First-principles data

crystal; symmetry; system; experimental value; method; specific surface energy [J/m^2]
omega-Zr; P6/mmm; (21-31) surface; Zr (α (hcp), P63/mmc): mean surface energy = 1.9 J/m²; r²SCAN; 1.9